Calculations on a two-dimensional crystal of WS2 (ε_biax = +0.8% in plane) with DFT-PBE yield an ionization energy of 5.70 eV.
With DFT-PBEsol, we obtain for triclinic Sb4O5S5 (space group P-1) an E_form of -0.43 eV per atom.